Calculated properties

Compound	Symmetry	experiment	Functional	Formation energy [eV/atom]
C₂H₅N₉Te	P2₁/c	-	r²SCAN+rVV10	0.34
Ag3 F7 Y1	Cm	-	r2SCAN	-2.35
Ag1 In5 Sr6	Cmmm	-	r2SCAN	-0.48
Ca4 Ru1	Ibam	-	r²SCAN+rVV10	0.10
Al1 Mn5 Pt6	Cmmm	-	r2SCAN	-0.80
P2 Rh1 S3 Y6	C2/m	-	r2SCAN	-1.90
TlBi3O4I2	Amm2	-	r2SCAN	-1.11
La4Sb3As	Cmmm	-	r²SCAN+rVV10	-1.58
Cs1 Fe1 Gd1 O3	P2₁/m	-	r²SCAN+U	-2.33
Ag2 Sc1	I4/mmm	-	r2SCAN	-0.29
cesium hexabromouranate(V) (CsUBr₆)	R-3m	-	r²SCAN+U	-1.62
Sc9 Se2	Cmc2₁	-	r2SCAN	-0.62
C₃H₃NO₂S₂	P2₁/c	-	r²SCAN+rVV10	-0.02
strontium zinc tungstate (Sr₂ZnWO₆)	I4/m	-	r2SCAN	-2.71
Fe8 Hf3 Mo1	R3m	-	r2SCAN	-0.14
Br4 Li2 Sn1	C2/m	-	r²SCAN+rVV10	-1.30
F3 P1 S4 Sn3	R3	-	r2SCAN	-1.20
In2 O4 Ra1	P2₁/m	-	r2SCAN	-2.11
O5 Ti2 V1	Cmcm	-	r²SCAN+U	-3.02
ZnO	P63mc	ZnO (zincite, P63mc): formation enthalpy = -348.28 kJ/mol (298 K)	r2SCAN	-1.63
Cr3 Mn3 O16 Te2	P1	-	r²SCAN+U	-1.74
Al1 Ge3 Sr2 Zn4	P-4m2	-	r2SCAN	-0.41
Ca3 Cu1 Pd1	P2₁/m	-	r2SCAN	-0.35
C₆H₁₄Cl₂CuN₆O₄	P2₁/c	-	r²SCAN+rVV10	-0.54